formula & system & theory & remark & electron affinity χ [eV] \\
\hline
ZrSn2S3Se3 & free-standing 2D crystal & GGA-PBE & doubtful & 5.74 \\
NiClI & free-standing 2D crystal, +1.2% biaxial strain in its plane & GGA-PBE & doubtful & 4.47 \\
HfSTe & free-standing 2D crystal, +2.4% biaxial strain in its plane & GGA-PBEsol & - & 4.62 \\
ordered Mo0.5W0.5STe & free-standing 2D crystal & GGA-PBEsol & doubtful & 4.67 \\
Ga2Sb2S3Te3 & sheet, on the lattice of Sc2Sb2S3Te3 & SCAN & doubtful & 4.78 \\
CaCl2 & free-standing 2D crystal, +1.2% biaxial strain in its plane & revPBE+D3(BJ) & - & 2.21 \\
SnPtS3Se & sheet & GGA-PBE & doubtful & 4.99 \\
MoS2 & free-standing 2D crystal, -1.5% uniaxial strain along a shortest lattice vector & HSE & - & 4.13 \\
Sb2SeTe2 & free-standing 2D crystal, +1.5% biaxial strain in its plane & PBE+D3 & doubtful & 4.93 \\
MoSSe & free-standing 2D crystal & GGA-PBEsol & doubtful & 3.79 \\
BiSb3Te6 & sheet, +3% biaxial strain in its plane & LDA & - & 5.12 \\
ordered Hf0.5Zr0.5SSe & free-standing 2D crystal & GGA-PBEsol & - & 5.30 \\
SnPbSeTe & free-standing 2D crystal & r²SCAN & doubtful & 3.42 \\
MoSe2 & sheet, +2.25% biaxial strain in its plane & MS2 & - & 4.30 \\
MgCl2 & free-standing 2D crystal, on the lattice of MgBr2 & GGA-PBEsol & - & 2.68 \\
Sb2SSeTe & free-standing 2D crystal, +1.5% biaxial strain in its plane & PBE+D3(BJ) & doubtful & 4.14 \\
PtAsF & sheet, +1.5% uniaxial strain in its plane, at right angles to a shortest lattice vector & LDA & doubtful & 4.49 \\
SnBiSbSe4 & sheet & PBE+D3(BJ) & doubtful & 4.86 \\
InSe & free-standing 2D crystal & GGA-PBEsol & - & 3.71 \\
BiCl3 & sheet, +1.6% uniaxial strain in its plane, at right angles to a shortest lattice vector & GGA-PBE & - & 4.45 \\
ordered GaTe0.25S0.25Se0.5 & free-standing 2D crystal & PBE+D4 & doubtful & 4.00 \\
WSSe & free-standing 2D crystal, +0.75% biaxial strain in its plane & HSE & doubtful & 3.92 \\
GeBi2Se2Te2 & free-standing 2D crystal & rev-vdW-DF2 & doubtful & 4.39 \\
ordered Sb2S1.5Se0.5Te & free-standing 2D crystal, +1% uniaxial strain along a shortest lattice vector & HSE & doubtful & 4.45 \\
PdSeO3 & sheet & GGA-PBEsol & - & 4.15 \\
ordered Cd0.5Zn0.5Br2 & free-standing 2D crystal & GGA-PBE & - & 3.54 \\
Bi2Se2Te & free-standing 2D crystal, +1.5% biaxial strain in its plane & PBE+D3(BJ) & - & 4.95 \\
GaS & free-standing 2D crystal, +1.6% uniaxial strain in its plane, at right angles to a shortest lattice vector & r²SCAN & - & 3.77 \\
WMoS4 & sheet, +1.5% uniaxial strain in its plane, at right angles to a shortest lattice vector & r²SCAN & - & 4.35 \\
Bi2S3 & free-standing 2D crystal, +1.2% biaxial strain in its plane & GGA-PBEsol & - & 5.51 \\
SiS2 & sheet & revPBE+D3(BJ) & - & 3.61 \\
GeSb2SeTe3 & free-standing 2D crystal & r²SCAN & doubtful & 4.65 \\